When La8As3Te4Se in R-3m is calculated with r2SCAN+rVV10, the elastic tensor component C11 is 111 GPa, the elastic tensor component C12 is 33.3 GPa, the elastic tensor component C13 is 51.2 GPa, the elastic tensor component C33 is 95.2 GPa, the elastic tensor component C44 is 54.6 GPa and the elastic tensor component C14 is -23.8 GPa.